First-principles data

compound & space group & case & theory & remark & result \\
\hline
IrPdSi2 & Pmn21 & (100) surface, 7.0 Å film & r2SCAN & doubtful: it includes the strain energy of another functional's geometry & surface energy 1.99 J m⁻² \\
SnZrHf2O8 & No. 47 & - & B3LYP & - & calculated energy band gap 4.44 eV \\
ordered In0.25Ga0.75Sb & No. 215 & - & PBEsol & doubtful & G_VRH 16.74 GPa; VRH-averaged elastic modulus E 45.09 GPa; frequency of the highest optical mode at Γ in the computed cell 199.5 cm-1; Poisson's ratio (Voigt–Reuss–Hill average) 0.347; Vickers hardness (empirical model) 2.528 GPa; v_L (polycrystal) 3.569 km s⁻¹ \\
hexagonal LiO & - & fluorine atom occupying an oxygen lattice site, 1 out of 16 & PBE & - & net spin magnetic moment per cell 1 μ_B; largest on-site spin moment 0.246 μ_B \\